First-principles data

Q: What does r²SCAN give for the scandium zirconium silicide Sc3Zr2Si3 [#193]?
A: The colour CIELAB (L*) is 75, the colour CIELAB (a*) is -4, the colour CIELAB (b*) is 5 and the colour CIELAB (C*) is 6.